Formula	Space group	System	Functional	Remark	Result
OSG (SiCOH) with one methyl group per three Si atoms (modeled as Si₃₀C₁₀O₅₅H₃₀)	-	reaction Si-CH3 + HF → Si-F + CH4 of one molecule with one Si-CH3 bond, one site picked for a low-lying product, d(Si–C) = 1.83 Å, attacked Si bound to 3 O + 1 C, leaving C to 3 H + 1 Si, ∠Si–C–X = 110°, 111°, 112°	transition-state theory on r2SCAN+rVV10	not checked against measurements; the glass is a bond-switching model; may be several orders of magnitude too high; no tunnelling or back reaction	log10 of the reaction rate constant k in s⁻¹ at 25 °C, starting from the molecular precursor state beside the bond -8.9; reaction rate per bond at 25 °C in equilibrium with a gas reservoir at 1 bar (log10 of the value in s⁻¹) -14.8
AlAs	-	vacancy on the Al sublattice, q = -3, defect density 1×10²⁰ cm⁻³, without phonon-carrier scattering	r2SCAN + T-matrix and Boltzmann transport	this method missed its lab check on dopants that give free carriers; the defect's scattering is probably a little low; the change in the bonds probably reaches beyond the atoms calculated; a lower structure may have been missed; this charge state may not be the stable one	κph at 300 K for a 20 nm phonon-boundary scattering length 6.13 W/mK; κph at 300 K for a 100 nm phonon-boundary scattering length 11.4 W/mK; κph at 300 K for a 1000 nm phonon-boundary scattering length 19.2 W/mK
Al	Fm-3m	H migration by the interstitial mechanism, at the highest saddle for diffusion in three dimensions, H next to 3 Al	r²SCAN	-	QTAIM atomic charge q(H) -1.14 e; H Bader volume 7.8 Å3
an adlayer of atomic O on Si-terminated MnP-type RhSi(011) (axes b < a < c)	-	1.58 nm² cell	optB88-vdW//rev-vdW-DF2	not checked against measurements; the surface itself rearranges; lies above a mixture of thinner and denser layers in rev-vdW-DF2; may be far too high, as forms that rebuild the surface were set aside	E_f per adsorbate at 13.3 nm⁻² (average, referenced to O₂(g)) -2.58 eV
a-Si₂N₂O	-	reaction Si-O + HCl → Si-Cl + H-O of one molecule with one Si-O bond, at one Si–O–Si bridge of 120° chosen for a low-energy transition state and product, scissile bond 1.63 Å, 3 O and 1 N around the attacked Si, 2 Si around the leaving O	r2SCAN on r2SCAN+rVV10 geometries	barely checked against measurements; a learned potential made the glass; probably about 0.2 eV too low, to judge by coupled cluster on molecules; the attacked bond doesn't fully break	transition state energy ETS (referenced to the free gas and pristine glass) 0.71 eV; ΔE‡ relative to the molecule's lowest minimum beside the bond 0.39 eV
gaseous TiCpF	-	name: (cyclopentadienyl)fluorotitanium	PBE0-D3(BJ)//ωB97X-D3(BJ)	the singlet is spin-contaminated, so the true gap is probably about twice this	S–T gap E_singlet − E_triplet (without ZPVE) 0.28 eV
unimolecular decomposition of the free TaF₄(NH₂) cation to F + TaF₃(NH₂)⁺	-	-	ωB97M-V//ωB97X-D3(BJ)	not checked against measurements	D(0 K) 3.00 eV
gas-phase dissociative ionization e⁻ + SiF(OMe) → SiF⁺ + OCH3 + 2 e⁻	-	-	r2SCAN-D4//ωB97X-D3(BJ)	not checked against measurements	reaction threshold energy from thermochemistry at 0 K 12.30 eV
substitutional Mg on the Al site at the 180° domain wall lying in the (11-20) plane of wurtzite AlN	-	armchair IDB, q = -1, 107 Å² of boundary per defect	PBEsol on r2SCAN+rVV10 geometries	not checked against measurements; uncorrected for its images' field, which can attract the wall	defect–domain-wall binding energy (positive = attractive) 0.015 eV; magnitude of the energy change of the defect from one domain to the other 0.000 eV
bare Ru(0001) slab	-	reaction Ru(EtCp)(NC4H4) → C11H12NRu* + H* (by C-H scission; Ru(EtCp)(NC4H4) = (ethylcyclopentadienyl)(pyrrolyl)ruthenium) at a full inhibitor layer of aniline (bound by aniline → C6H6N* + ½ H2; 1.9 per nm²), surface cell area 1.57 nm², p = 10 Pa	transition-state theory on r2SCAN+rVV10	not checked against measurements; a spectator ligand has slipped on or left its metal; no path to this product was searched; the inhibitors move aside, over an unknown barrier; with estimated vibrations	log10(k_rev/s⁻¹) at 250 °C 5.4
W	Im-3m, No. 229	bound vacancy–sulfur pair, nearest neighbors of S: 9 W	r²SCAN	-	nearest S–W separation 2.49 angstrom; off-centre distance of sulfur from the closest ideal tungsten site (vacated) 0.48 angstrom
surface reaction CH₃CH₂C_ads → CH₃CHC_ads + H_ads on TiN(100), N/Ti termination	-	-	optB88-vdW//rev-vdW-DF2	not checked against measurements	ΔEr (each adsorbed species calculated separately) 0.49 eV